Simulation summary

NaLiS2 (space group P3m1), -1.5% biaxial strain in the (0001) plane | PBE+D3(BJ) | calculated band gap 1.1 eV